DFT results

cubic diamond (carbon), N_C–Al_C center, charge -1, spin 1/2, about Cs symmetry, nucleus: C with 4 C at 1.53 to 1.55 Å, 2.36 Å from the atom with the most spin
functional: r2SCAN on HSE06 geometries
remark: in a test radical the isotropic part was over 25% off the all-electron value
¹³C isotropic hyperfine parameter a_iso: 22.1 MHz
¹³C anisotropic hyperfine parameter b (A∥ = a + 2b): 1.55 MHz

4H-silicon carbide, Cl_C–B_Si center, 4H polytype, charge +1, spin 1/2, on the hexagonal site of C and the quasi-cubic site of Si, about C1 symmetry, nucleus: C with 4 Si at 1.83 to 1.91 Å, 1.83 Å from the atom with the most spin
functional: DFT-HSE06
¹³C isotropic hyperfine parameter a_iso: 29.6 MHz
¹³C anisotropic hyperfine parameter b (A∥ = a + 2b): 1.60 MHz
Voronoi atomic spin population ρ: 0.029 electrons
s-projected spin magnetization within the atom's PAW sphere: 0.004 electrons
site-projected net spin of p character (PAW sphere): 0.002 electrons